compound	space group	case	theory	result
monoclinic Ag3Au	C2/m, #12	-	SOGGA	mean density of states in a window of roughly ±0.2 eV centred on EF 0.251 states/eV per atom; avg. Fermi velocity vF 12.17 10⁵ m/s
orthorhombic BiInMg	Pnma, #62	(010) face, slab thickness = 10.0 Å	DFT (r2SCAN)	mean density of states in a window of roughly ±0.2 eV centred on EF 0.288 states/eV per atom